amorphous InGaZnO4 of low density (5.53 g/cm³), O atom (bonded to 3 In at 2.11 to 2.13 Å), defect-free, quenched sample 7 | HSE06 on r²SCAN geometries (remark: such values missed their lab check; a learned potential made the glass) | ¹⁷O NMR quadrupolar coupling parameter C_Q: 5.66 MHz